First-principles data

the reaction RuOF4* → RuOF3* + F* on Ru(0001) precovered with 9.8 O per nm² (1.02 nm² cell) was studied in optB88-vdW//rev-vdW-DF2 (remark: the same calculation in rev-vdW-DF2 missed its lab check on clean surfaces' barriers; the layer rearranges into a higher form than its reference, and a lower one may exist; the barrier may be too high, as the path starts above the reactants' lowest state; the path may rise further; only an estimate, as no saddle converged), where its transition-state energy relative to the adsorbed reactant equals 0.65 eV.
the reaction Rh(C2H4)2(acac)* → Rh(C2H4)(acac)* + C2H4* on Rh(111) precovered with 1.3 acac per nm² (1.57 nm² cell, acac: acetylacetonate) was studied in r2SCAN+rVV10//rev-vdW-DF2 (remark: the same calculation in rev-vdW-DF2 missed its lab check on clean surfaces' barriers; DFT didn't follow the whole path; the slab's lower magnetic state isn't used), where its transition-state energy relative to the adsorbed reactant equals 0.71 eV and its transition-state energy referenced to the vapor-phase reactant equals -2.24 eV.